{"formula": "vacuum-separated Hf₀.₅Zr₀.₅O₂ (-111) slab containing 6 cation layers and constructed from the monoclinic structure (space group P21/c)", "case": "Hf and Zr in alternate planes, with 2 H2O taken up on each face, doped with 1 Sr for Hf and 1 O vacancy per 44 Å² cell, dopants in the second cation layer at the face with the higher vacuum level before doping", "xc": "one-shot HSE06 on r²SCAN+rVV10 orbitals and geometries", "remark": "not checked against measurements", "doping reaction energy (reactant: rock-salt SrO, by-product: monoclinic HfO₂) [eV per Sr]": 1.387}